{"compound": "orthorhombic CaLa6In5", "space_group": "No. 71", "method": "r²SCAN", "avg. Bader charge (Ca) [e]": 1.13, "avg. Bader charge (La) [e]": 1.08, "avg. Bader charge (In) [e]": -1.52}
{"compound": "monoclinic Ni2Pt4Cu5", "space_group": "No. 10", "method": "r²SCAN", "avg. Bader charge (Ni) [e]": 0.31, "avg. Bader charge (Pt) [e]": -0.51, "avg. Bader charge (Cu) [e]": 0.28}
{"compound": "Pd4SiP", "space_group": "Pnma", "method": "r²SCAN", "avg. Bader charge (Pd) [e]": -0.18, "avg. Bader charge (Si) [e]": 0.80, "avg. Bader charge (P) [e]": -0.07}
{"compound": "monoclinic Tl2Sc2NpS6", "space_group": "No. 12", "method": "r2SCAN+rVV10", "avg. Bader charge (Tl) [e]": 0.65, "avg. Bader charge (Sc) [e]": 1.87, "avg. Bader charge (Np) [e]": 2.02, "avg. Bader charge (S) [e]": -1.18}
{"compound": "cubic Rb4CaCd3Cl12", "space_group": "No. 229", "method": "r2SCAN+rVV10", "avg. Bader charge (Rb) [e]": 0.90, "avg. Bader charge (Ca) [e]": 1.57, "avg. Bader charge (Cd) [e]": 1.24, "avg. Bader charge (Cl) [e]": -0.74}
{"compound": "rhombohedral La8Ge3AsTe4", "space_group": "No. 166", "method": "r2SCAN+rVV10", "avg. Bader charge (La) [e]": 1.58, "avg. Bader charge (Ge) [e]": -1.88, "avg. Bader charge (As) [e]": -1.75, "avg. Bader charge (Te) [e]": -1.32}
{"compound": "tetragonal ErRu2Si2", "space_group": "No. 139", "method": "r²SCAN", "avg. Bader charge (Er) [e]": 1.74, "avg. Bader charge (Ru) [e]": -1.16, "avg. Bader charge (Si) [e]": 0.29}
{"compound": "orthorhombic AuTaS3", "space_group": "No. 62", "method": "r²SCAN", "avg. Bader charge (Au) [e]": 0.14, "avg. Bader charge (Ta) [e]": 2.11, "avg. Bader charge (S) [e]": -0.75}
{"compound": "triclinic PtAu2In4", "space_group": "No. 2", "method": "r²SCAN", "avg. Bader charge (Pt) [e]": -1.00, "avg. Bader charge (Au) [e]": -0.78, "avg. Bader charge (In) [e]": 0.64}
{"compound": "Pd8AuAs2", "space_group": "C2/m", "method": "r²SCAN", "avg. Bader charge (Pd) [e]": -0.04, "avg. Bader charge (Au) [e]": -0.24, "avg. Bader charge (As) [e]": 0.27}
{"compound": "cubic MnRuPtZn", "space_group": "No. 216", "method": "r²SCAN", "avg. Bader charge (Mn) [e]": 0.90, "avg. Bader charge (Ru) [e]": -0.33, "avg. Bader charge (Pt) [e]": -1.05, "avg. Bader charge (Zn) [e]": 0.47}
{"compound": "alpha-BeI2", "space_group": "Ibam", "method": "r2SCAN+rVV10", "avg. Bader charge (Be) [e]": 1.62, "avg. Bader charge (I) [e]": -0.81}
{"compound": "triclinic C5H9NO6P2S", "space_group": "No. 2", "method": "r2SCAN+rVV10", "avg. Bader charge (C) [e]": -0.12, "avg. Bader charge (H) [e]": 0.36, "avg. Bader charge (P) [e]": 3.66, "avg. Bader charge (O) [e]": -1.51, "avg. Bader charge (N) [e]": -1.37, "avg. Bader charge (S) [e]": 0.48}
{"compound": "HfNiRuAl", "space_group": "F-43m", "method": "r²SCAN", "avg. Bader charge (Hf) [e]": 1.58, "avg. Bader charge (Ni) [e]": -0.96, "avg. Bader charge (Ru) [e]": -2.16, "avg. Bader charge (Al) [e]": 1.54}
{"compound": "monoclinic Ho3Cu4Sn4", "space_group": "No. 12", "method": "r²SCAN", "avg. Bader charge (Ho) [e]": 1.53, "avg. Bader charge (Cu) [e]": -0.37, "avg. Bader charge (Sn) [e]": -0.78}
{"compound": "Hf2FeAl3", "space_group": "R-3m", "method": "r²SCAN", "avg. Bader charge (Hf) [e]": 1.07, "avg. Bader charge (Fe) [e]": -1.72, "avg. Bader charge (Al) [e]": -0.14}